First-principles data

| Formula | Symmetry | Method | ΔE_g (smallest vertical gap minus band gap, HSE06 with SOC) [eV] | E_g(HSE06) − E_g(HSE06+SOC) [eV] |
|---|---|---|---|---|
| Ca5Bi2O2 | Imma | HSE06 with spin-orbit coupling | 0.00 | 0.46 |
| thallium bismuth sulfide (TlBiS₂) | P6₃/mmc | HSE06 with spin-orbit coupling | 0.00 | 0.58 |
| Bi₂SeS₂ | R3̄m | HSE06 with spin-orbit coupling | 0.00 | 0.73 |
| kesterite Cu2ZnGeS4 | I-4 | HSE06 with spin-orbit coupling | 0.00 | 0.00 |
| Si₃SbBr | P3m1 | HSE06 with spin-orbit coupling | 0.46 | 0.19 |
| Li₂Pb₂TeSe₂ | R3̄m | HSE06 with spin-orbit coupling | 0.00 | 0.71 |
| Li₂AgAs | Cmcm | HSE06 with spin-orbit coupling | 0.18 | 0.02 |
| Hg₂TlI | Cmcm | HSE06 with spin-orbit coupling | 0.97 | 0.12 |
| AgBiO₂ | R3̄m | HSE06 with spin-orbit coupling | 1.36 | 0.39 |
| In₇AsP₆ | R3 | HSE06 with spin-orbit coupling | 0.00 | 0.05 |
| indium monoselenide (InSe) | Pnnm | HSE06 with spin-orbit coupling | 0.42 | 0.01 |
| ordered ZnTe₀.₂₅Se₀.₇₅ | P3m1 | HSE06 with spin-orbit coupling | 0.00 | 0.31 |
| PdS2 | P-1 | HSE06 with spin-orbit coupling | 0.43 | 0.00 |
| BiInTe₂ | R3̄m | HSE06 with spin-orbit coupling | 0.08 | -0.15 |
| bismuth scandate (BiScO₃) | C2/c | HSE06 with spin-orbit coupling | 0.16 | 0.27 |
| HgBe2Te3 | Cmc21 | HSE06 with spin-orbit coupling | 0.03 | 0.18 |